We ran PBEsol+DMFT on ordered Hf0.5Zr0.5Mo [P4/mmm] and found that its maximum PM-phase persistent d-shell moment is 0.277 μB, its max. d-shell μ_inst is 1.809 μB and its quasiparticle mass enhancement is 1.146.
When yuanjiangite (SnAu) is calculated with PET-OMat-S (machine-learned potential) (remark: without LO-TO splitting), the highest optical phonon frequency at Γ is 153 cm-1.
When Mo2Cr3Fe [R-3m] (+3% uniaxial strain along [11-20]) is calculated with HSE06, the minimum optical phonon frequency ω_min at the Γ point (imaginary modes negative) is 108.0 cm-1.
We ran r2SCAN on NbKRb2O4 [I-42m] and found that its E_f is -2.32 eV atom⁻¹.
We ran r²SCAN+rVV10 on Bi2Zr3 [R-3m] and found that its density of electronic states g(E) within roughly 0.2 eV on either side of the Fermi level is 0.733 states/eV per atom.
We ran rVV10 on PtZrTiS6 [P3m1] and found that its E_f is -1.19 eV atom⁻¹.
We ran LDA on YHSe2 [P21/m] and found that its effective mass of electrons is 0.76 m_0.
When Y2InN [P63/mmc] is calculated with PET-OMat-S (machine-learned potential), the cell volume per atom is 21.2 Å³/atom.
When Mg3BN3 [P63/mmc] is calculated with HSE06, the calculated smallest direct gap is 2.516 eV.
We ran PBEsol on Zn4SSe2Te [P3m1] and found that its effective mass of electrons is 0.11 m_0.
We ran LDA on TlCu3SeS [C2/m] and found that its E_f is -0.21 eV atom⁻¹.
We ran AFQMC on ordered AlAs0.25Sb0.75 [Pmm2] and found that its cohesion energy is 3.582 eV atom⁻¹.
When lutetium tantalate [P2/c] is calculated with BEEF-vdW (remark: without LO-TO splitting), the highest optical phonon frequency at Γ is 791 cm-1.
We ran PBEsol on MoW4Ta2 [R-3m] and found that its minimum optical phonon frequency ω_min at the Γ point (imaginary modes negative) is 133.5 cm-1, its phonon contribution to the basal-plane electrical resistivity at room temperature is 4.297 μΩ-cm, its c-axis ρ_e-ph at room temperature is 5.226 μΩ-cm, its dimensionless electron–phonon coupling λ_el-ph is 0.190 and its average distance an electron travels between collisions at room temperature is 22.74 nm.
We ran r2SCAN on PdFe4V [F-43m] (lattice parameters set to NbFe4Pd values) (remark: doubtful) and found that its total magnetic moment per atom is 1.36 μB/atom.
We ran r2SCAN on NbRhCu4 [F-43m] and found that its minimum optical phonon frequency ω_min at the Γ point (imaginary modes negative) is 99.06 cm-1.
We ran HSE12 on InRh2Mg [Fm-3m] and found that its cell volume per atom is 15.4 Å³/atom.
We ran PBEsol on AgZr2Lu2 [I4/mmm] and found that its elastic constant C33 is 111.4 GPa, its elastic constant C44 is 50.65 GPa, its isotropic Poisson ratio (VRH) is 0.310, its speed of sound (longitudinal, polycrystalline) is 3.696 km/s, its S-wave velocity of the polycrystalline material is 1.939 km/s and its Debye temperature (elastic) is 227.8 K.
When Pb3Si4Ge7 [R3m] (lattice parameters set to Sn3Si4Ge7 values) is calculated with r2SCAN, the density of electronic states g(E) within roughly 0.4 eV on either side of the Fermi level is 0.141 states/eV per atom.
We ran r²SCAN+rVV10 on NbBa2LiO6 [Fm-3m] (remark: doubtful: a missing or small moment may come from starting with too little spin, or none) and found that its E_f is -2.63 eV atom⁻¹.
When Cu3AuSc4 [P4/mmm] (lattice parameters set to Sc4AuZn3 values) is calculated with HSE06, the density of electronic states g(E) within roughly 0.2 eV on either side of the Fermi level is 0.591 states/eV per atom.
We ran LDA on RhMnTiGe [F-43m] (under biaxial strain of +0.8% in the (001) plane) (remark: doubtful: the gap is so narrow that the bands may be crossed or inverted) and found that its calculated energy gap is 0.06 eV.
When Ru2MnTa [P4/mmm] is calculated with PET-OMat-S (machine-learned potential), the cell volume per atom is 14.8 Å³/atom.
When Ti8CN [Fm-3m] is calculated with BLYP, the E_f is -0.52 eV atom⁻¹.